Within PBE, half-Heusler VCoSb is found to have a maximum local magnetic moment of 1.08 Bohr magnetons, a saturation magnetic polarisation J_s of 0.24 T, an abs(P(E_F)) of 100 % and an energy advantage of parallel spin alignment over the best alternative arrangement of 46 meV per magnetic atom. In the lab, VCoSb (F-43m) shows a saturation moment per atom of 0.06 μB (C1b, annealed at 850 C, weak itinerant ferromagnet, static magnetization).
BiMnTe2I [R3m] was studied in r²SCAN+rVV10, where its formation enthalpy equals -0.5 eV per atom.
Na2HfCl6 [P2_1/c] was studied in r²SCAN+rVV10, where its density equals 3.34 g/cc, its ΔE vs. competing phases equals -38 meV per atom and its atomization energy per atom equals 4.07 eV per atom.
Within r2SCAN, Rb7Mn2F11 [I4/mmm] is found to have a net magnetization of 0.0 μB per atom.
BaSrCo2O5 [P4/mbm] was studied in PBE+U, where its V/N equals 14 Å3/atom.
Na2Ca3V2F12 [Cm] was studied in r²SCAN+U, where its maximum local magnetic moment equals 2.20 Bohr magnetons and its energy advantage of parallel spin alignment over the best alternative arrangement equals -70 meV per magnetic atom.
CdMn3S4 [Pmn2_1] was studied in r²SCAN+rVV10 (remark: the magnetic order is undecided), where its maximum local magnetic moment equals 4.18 Bohr magnetons, its saturation magnetic polarisation J_s equals 0.00 T and its energy advantage of parallel spin alignment over the best alternative arrangement equals -131 meV per magnetic atom.
Fe9Si3O16 [C2] was studied in r2SCAN, where its maximum local magnetic moment equals 3.54 Bohr magnetons, its saturation magnetic polarisation J_s equals 1.17 T and its energy advantage of parallel spin alignment over the best alternative arrangement equals -82 meV per magnetic atom.